DFT results

When the band of the Si-O stretch of OH bonded to Si (mixed with the motion of the slab's own bonds; the higher in wavenumber of 2 such; 2 modes per cell) at the reacting site after the step O-H* + SiMe2(NMe2)2 → O-SiMe(NMe2)2* + CH4 on α-cristobalite SiO2(101) with 4.9 single silanols per nm² (1.6 nm² cell) is calculated with GGA-PBEsol (remark: not checked against measurements; the product may have lower forms), the infrared intensity (per cell, field normal to the surface) is 36 km/mol.